{"formula": "Mg2TeSe", "sg": "R3m", "case": "P on Se's site", "xc": "r²SCAN+rVV10, against HSE06's band edges", "defect's acceptor level, above the valence-band top [eV]": 0.95, "defect's deepest level, from the nearer band edge [eV]": 0.95, "peak of the defect's emission [eV]": 1.25, "defect's classical barrier to capture [eV]": 0.90}
{"formula": "orthorhombic MgSbF5", "sg": "Pnma", "xc": "r²SCAN+U, scaled to measurement", "energy of Mn²⁺'s emission from r2SCAN+U [eV]": 2.06}
{"formula": "tetragonal Li2PbGeS4", "sg": "I-42m", "xc": "an optimally tuned hybrid (PBE-based, with a spin-orbit correction)", "calculated excess of the least direct gap over the band gap, by the optimally tuned hybrid [eV]": 0.05}
{"formula": "cubic Mo15Os", "sg": "Pm-3m", "xc": "r²SCAN", "surface energy of the lowest termination of the easiest face [J/m²]": 2.94, "work function of the lowest termination of the easiest face [eV]": 4.58}
{"formula": "chalcopyrite AgAlS2", "xc": "evGW0", "calculated band gap [eV]": 3.64, "observed": "band gap 3.13 eV (chalcopyrite)"}
{"formula": "CaMg8Hg15Cd8S32", "sg": "I-4", "xc": "HSEsol", "magnetic moment [μB/atom]": 0.00}
{"formula": "trigonal Ba8Ta7O24", "sg": "P3m1", "xc": "r²SCAN", "volume [Å³/atom]": 14.4}
{"formula": "Mg3ZnS4", "sg": "Pmn21", "case": "(210) surface", "xc": "r²SCAN+rVV10", "surface energy [J/m2]": 0.69}